DFT results

Crystal & Space group & Case & Theory & Remark & Defect formation enthalpy ΔH$_{f}$ [eV] \\
\hline
Co2PdNiTe6 & R3 & neutral Te vacancy (site 2 of 2), 30-atom cell, from the pure elements & HSE06 & doubtful: it includes the strain energy of another functional's geometry & 1.2 \\
SrAu$_{11}$Cu & P$\bar{1}$, No. 2 & neutral $\mathrm{Cu_{Au}}$ center (next to 8 Au and 2 Cu), 26-atom cell, chemical potentials of the pure elements & r²SCAN+SOC & doubtful: it includes the strain energy of another functional's geometry & 0.0 \\
Ga3Al5PAs7 & Pm & neutral Ga interstitial, 32-atom cell, from the pure elements & LDA & doubtful: it includes the strain energy of another functional's geometry & 2.5 \\
Ga6AlP6As & R3m & neutral P-on-Ga antisite (site 5 of 6), 42-atom cell, from the pure elements & PBEsol & - & 2.7 \\
ordered WSe$_{0.5}$Te$_{1.5}$ & - & neutral $\mathrm{Va_{W}}$ center (next to 2 Se, 4 Te and 2 W) in a sheet, 36-atom cell, chemical potentials of the pure elements & HSE06 & doubtful: it includes the strain energy of another functional's geometry & 2.6 \\
ordered TiPtGe$_{0.25}$Si$_{0.75}$ & R3m, No. 160 & neutral $\mathrm{Pt_{Ti}}$ center (site 1 of 4), 36-atom cell, chemical potentials of the pure elements & MACE-MPA-0 (machine-learned potential) & - & 2.7 \\
Li2HgHF6 & C2/m & neutral F vacancy (next to 1 Hg and 2 Li), 30-atom cell, from the pure elements & r2SCAN & - & 1.1 \\
Ti$_{9}$In$_{3}$O$_{2}$ & P$\bar{3}$m1, No. 164 & neutral $\mathrm{Va_{O}}$ center, 28-atom cell, chemical potentials of the pure elements & PBEsol & - & 5.6 \\
Y$_{8}$C$_{3}$N & R$\bar{3}$m, No. 166 & neutral $\mathrm{Va_{Y}}$ center (next to 2 C and 1 N), 24-atom cell, chemical potentials of the pure elements & HSE06 & doubtful: it includes the strain energy of another functional's geometry & 3.5 \\
BaHAt & P4/nmm, No. 129 & neutral $\mathrm{Va_{Ba}}$ center, 24-atom cell, chemical potentials of the pure elements & PBEsol & - & 6.3 \\
ordered Mg$_{0.4}$Zn$_{0.6}$S$_{0.8}$Se$_{0.2}$ & Cm, No. 8 & neutral $\mathrm{Va_{Zn}}$ center (next to 4 S), 30-atom cell, chemical potentials of the pure elements & SOGGA11 & doubtful: it includes the strain energy of another functional's geometry & 4.1 \\
Cd$_{3}$HgZn$_{3}$S$_{7}$ & R3m, No. 160 & neutral $\mathrm{Va_{Zn}}$ center (site 3 of 3), 42-atom cell, chemical potentials of the pure elements & PBEsol & doubtful & 4.0 \\
Ti$_{2}$RuRh & Fm$\bar{3}$m, No. 225 & neutral $\mathrm{Va_{Ru}}$ center, 32-atom cell, chemical potentials of the pure elements & r2SCAN & - & 1.9 \\
Ca2RhAl3 & R-3m & neutral Rh-on-Al antisite, 24-atom cell, from the pure elements & LDA & doubtful: it includes the strain energy of another functional's geometry & -0.4 \\
TaPd$_{6}$Bi & P4/mmm, No. 123 & neutral $\mathrm{Va_{Ta}}$ center, 32-atom cell, chemical potentials of the pure elements & LDA & doubtful: it includes the strain energy of another functional's geometry & 2.4 \\
ordered In$_{0.375}$Ga$_{0.625}$P$_{0.875}$As$_{0.125}$ & Cm, No. 8 & neutral $\mathrm{Va_{In}}$ center (site 2 of 3), 32-atom cell, chemical potentials of the pure elements & r²SCAN+SOC & doubtful: it includes the strain energy of another functional's geometry & 4.3 \\